Calculated properties

We ran DFT-HSE06 on interstitial C near the interface of SiO2 on the polar faces of 4H-SiC (model 3) (1.3 Å into the amorphous SiO2 from interface 1, the Si face, (0001), of 4H-SiC against SiO2, bonded to 1 O + 1 Si at charge +2, bonded to 1 O + 2 Si at charge -2) (remark: one site in one model) and found that its integrated spin density in charge state +1 is 1 μB, its nearest-neighbour distance of the C atom (C–O), q = +1 is 1.164 Å, its IAO charge of the C atom, charge state +1 is 0.01 e and its largest atomic Hirshfeld spin population, on O, charge state +1 is 0.35 μB.